First-principles data

When Rh on Si's site at the Frank partial of interstitial type in Si (Fd-3m) (Burgers vector 1/3⟨111⟩, line along ⟨110⟩, fault plane (111), core structure: 5/7 ring, with every atom fourfold, one defect per 15.4 Å of line) is calculated with r²SCAN, the distance from Rh to its nearest atom (in the bulk, charge +1) is 2.33 Å and the Löwdin charge of Rh (in the bulk, charge +1) is 0.17 e.

We ran r²SCAN on interstitial Rh in a-SiN:H with 20 at.% H (q = +2, ensemble mean over amorphous models, lowest-energy site in each) (remark: this method missed its lab check; the glass is a bond-switching model; the guest binds to a flaw of the glass in some cells) and found that its distance from Rh to its nearest atom is 1.61 Å.

We ran GGA-PBEsol on Rh on Mo's site at the 1/2⟨111⟩ screw dislocation in Mo (Im-3m) (Burgers vector 1/2⟨111⟩, line along ⟨111⟩, one defect per 8.1 Å of line) and found that its distance from Rh to its nearest atom (at the core) is 2.65 Å, its Löwdin charge of Rh (at the core) is 0.14 e, its distance of its best site from the core's centre is 1.6 Å and its excess Voronoi volume of its best site in the clean core is 3.3 %.

When an interstitial Rh solute atom in hydrogenated amorphous silicon carbonitride SiCN:H (39% H) (q = +2, ensemble mean over amorphous models, lowest-energy site in each) is calculated with r²SCAN (remark: this method missed its lab check; the glass is a bond-switching model), the distance from Rh to its nearest atom is 1.63 Å.

When an interstitial Rh in 42% H a-SiC:H (q = +3, ensemble mean over amorphous models, lowest-energy site in each) is calculated with r²SCAN (remark: this method missed its lab check; the glass is a bond-switching model; charge or spin leaves the guest in some cells), the distance from Rh to its nearest atom is 1.96 Å.

We ran r²SCAN on an interstitial Rh atom in organosilicate glass (SiCOH) with a single methyl group per Si (q = +1, ensemble mean over amorphous models, lowest-energy site in each) (remark: this method missed its lab check; the glass is a bond-switching model) and found that its distance from Rh to its nearest atom is 2.09 Å.